{"compound": "ZrHfO4", "space_group": "No. 2", "system": "substitutional Ba on the Hf site, ordered phase of the alloy", "method": "DD-RSH-CAM", "remark": "this charge state isn't settled", "shortest Ba–O separation, defect charge +2 [Å]": 2.37, "Ba off-site displacement, q = +2 [Å]": 0.80, "shortest Ba–O separation, defect charge +1 [Å]": 2.38, "Ba off-site displacement, q = +1 [Å]": 0.57, "shortest Ba–O separation, defect charge 0 [Å]": 2.37, "Ba off-site displacement, q = 0 [Å]": 0.62}
{"compound": "ZrO2", "space_group": "No. 29", "system": "substitutional Ba on the Zr site", "method": "r²SCAN", "remark": "this charge state isn't settled", "shortest Ba–O separation, defect charge 0 [Å]": 2.46, "Ba off-site displacement, q = 0 [Å]": 0.47}